r2SCAN run on titanium trialuminide (space group I4/mmm, #139), Br trapped at a vacancy of Ti (remark: not checked against measurements) finished: base-10 logarithm of the number of vacancies per host atom needed to bind half of the bromine atoms at 100 °C = -48.0, base-10 logarithm of the number of vacancies per host atom needed to bind half of the bromine atoms at 400 °C = -26.6, base-10 logarithm of the number of vacancies per host atom needed to bind half of the bromine atoms at 800 °C = -16.8